At the LAK on r2SCAN geometries level, an H atom (neighbours In at 1.83 Å (which has 5 O), In at 2.15 Å (5 O); nearest O at 2.47 and 2.55 Å) at an O vacancy holding one H (charge -1; as H on metal; the missing O was bonded to 3 In and 1 Zn; nearest metals Zn at 1.7 Å, In at 2.0 Å, In at 2.3 Å, In at 2.3 Å and Zn at 3.0 Å) in amorphous InGaZnO4 (remark: such values missed their lab check, which had only other elements; a learned potential made the glass; it may ionize in a larger cell; metals trap two of the electrons, and in HSE06 such forms are almost never as stable as charge +1) shows a quadrupole coupling C_Q of ²H of 0.056 MHz and a field-gradient asymmetry η of 0.24.